We ran DFT (r2SCAN) on AgBe35O36 in No. 8 and found that its ρ is 3.27 g/cm3, its energy relative to competing phases is 59 meV per atom and its E$_{coh}$ is 6.15 eV atom⁻¹.